First-principles data

- bcc Mo(110) metal-to-metal contact with an interfacial layer of melt-quenched Ta2ON, ca. 10 Å thick, small samples, N = 3, lowest-energy one taken, film stack named from the bottom layer upward, close-packed directions parallel: r2SCAN (remark: a learned potential made the glass; the film is partly ordered) mean Bader net charge q of the N atoms in the interfacial layer -1.67 e, mean Bader net charge q of the Ta atoms in the interfacial layer 1.47 e, mean Bader net charge q of the O atoms in the interfacial layer -1.30 e
- W/W via interface, bcc (110) on both sides, with 12.3 N atoms/nm² at the interface, from bottom to top, no twist between close-packed directions: r2SCAN (remark: an idealized interface) mean Bader net charge q of the N atoms in the interfacial layer -1.52 e, shortest nitrogen-tungsten distance 2.11 Å
- Ru(hcp)(0001) / a-TaN, about 20 Å, melt-quenched / Ru(hcp)(0001), small samples, N = 3, lowest-energy one taken, film stack named from the bottom layer upward, close-packed directions parallel: r2SCAN (remark: a learned potential made the glass) mean Bader net charge q of the N atoms in the interfacial layer -1.67 e, mean Bader net charge q of the Ta atoms in the interfacial layer 1.74 e
- two MnP-type NiSi(010) electrodes joined by 12.3 N atoms per nm², from bottom to top, no twist between close-packed directions: r2SCAN (remark: an idealized interface; a lower structure may exist) mean Bader net charge q of the N atoms in the interfacial layer -2.26 e, shortest nitrogen-silicon distance 1.71 Å, shortest nitrogen-nickel distance 2.06 Å
- θ-CuAl2(110) homojunction with Al/Al2 terminations and an interfacial N coverage of 11.5 atoms nm⁻², from bottom to top, no twist between close-packed directions: r2SCAN (remark: an idealized interface) mean Bader net charge q of the N atoms in the interfacial layer -2.47 e, shortest nitrogen-aluminum distance 1.88 Å, shortest nitrogen-copper distance 2.02 Å
- Si-terminated fluorite CoSi2(111) joined to a like-terminated fluorite CoSi2(111) slab through 8.2 × 10¹⁴ atoms cm⁻² of nitrogen, listed bottom first, close-packed rows parallel across the junction, the two leads twinned: r2SCAN (remark: an idealized interface; a lower structure may exist) mean Bader net charge q of the N atoms in the interfacial layer -2.46 e, shortest nitrogen-silicon distance 1.73 Å, shortest nitrogen-cobalt distance 3.01 Å
- the CsCl-type RuAl(110) / about 10 Å of melt-quenched TaN / CsCl-type RuAl(110) junction, the lowest in energy of 3 small samples, listed from the bottom up, close-packed rows parallel: r2SCAN (remark: a learned potential made the glass) mean Bader net charge q of the N atoms in the interfacial layer -1.66 e, mean Bader net charge q of the Ta atoms in the interfacial layer 1.80 e
- hcp Ru(0001) on both sides of 12.3 N atoms per nm², from bottom to top, no twist between close-packed directions: r2SCAN (remark: an idealized interface) mean Bader net charge q of the N atoms in the interfacial layer -1.01 e, shortest nitrogen-ruthenium distance 1.97 Å
- CsCl-type RuAl(110) / about 10 Å of melt-quenched TiN / CsCl-type RuAl(110) junction, small samples, N = 3, lowest-energy one taken, film stack named from the bottom layer upward, close-packed directions parallel: r2SCAN (remark: a learned potential made the glass) mean Bader net charge q of the N atoms in the interfacial layer -1.69 e, mean Bader net charge q of the Ti atoms in the interfacial layer 1.72 e
- two CsCl-type IrAl(110) electrodes joined by 7.9 N atoms per nm², from bottom to top, no twist between close-packed directions: r2SCAN (remark: an idealized interface; a lower structure may exist) mean Bader net charge q of the N atoms in the interfacial layer -2.07 e, shortest nitrogen-aluminum distance 1.86 Å, shortest nitrogen-iridium distance 2.07 Å